With LDA, we obtain for Al4 As4 B1 Sb1 (No. 44) (remark: doubtful: it includes the strain energy of another functional's geometry) a mixing enthalpy with respect to Imm2 Al<sub>4</sub>BSb<sub>5</sub> and Imm2 Al<sub>4</sub>BAs<sub>5</sub> of -26.90 meV/atom.